DFT results

orthorhombic IrSiGe (space group Pmn21) was studied in hybrid DFT (HSE06), where its volume equals 16 Å³ per atom. orthorhombic TaRh2 (space group Cmmm) (-0.8% (001) biaxial strain) was studied in DFT (r2SCAN), where its lattice constant a equals 3.880 Å, its lattice constant b equals 11.90 Å, its lattice constant c equals 3.838 Å, its density equals 14.50 g/cm³, its mean distance to the nearest neighbour equals 2.684 Å and its shortest distance from Ta to its first shell of neighbours equals 2.656 Å.